First-principles data

Calculations on Be2ZnHgS4 (P-42m, No. 111) (under biaxial strain of -0.5% in the (001) plane) with DFT (r2SCAN) yield a static dielectric constant of 10.1.
Calculations on HgMg4Se2Te3 (R3m, No. 160) with DFT (r2SCAN) yield a volume of 31.1 Å^3/atom.
Calculations on Cu2Al2S3O (Pm, No. 6) with DFT-PBEsol yield an electron effective mass of 0.29 mₑ.
Calculations on CrNi2Ag (P4/mmm, No. 123) with DFT (r2SCAN) yield a DOS within ~0.2 eV of EF of 0.850 states/eV per atom and a mean Fermi velocity ⟨vF⟩ of 3.366 10⁵ m/s.
With DFT (r2SCAN), we obtain for Sc2Hf2O7 (Fd-3m) a volume of 12.0 Å^3/atom.
With r2SCAN+rVV10, we obtain for Ba2SrMn2O8 (R-3m, No. 166) (under biaxial strain of +1.5% in the (0001) plane) a maximum atom-resolved spin moment of 1.538 μB, an E(ε) − E(0) of 2.858 meV/atom and a half-trace of the in-plane stress tensor (compression negative) of 2.006 GPa.
Calculations on Zn3Hg3Se5Te (P3m1, No. 156) with DFT (r2SCAN) yield a minimum optical phonon frequency ω_min at the Γ point (imaginary modes negative) of 15.94 1/cm.
Calculations on Ga3AlP3Sb (Cm, No. 8) with DFT (r2SCAN) yield a minimum optical phonon frequency ω_min at the Γ point (imaginary modes negative) of 62.18 1/cm.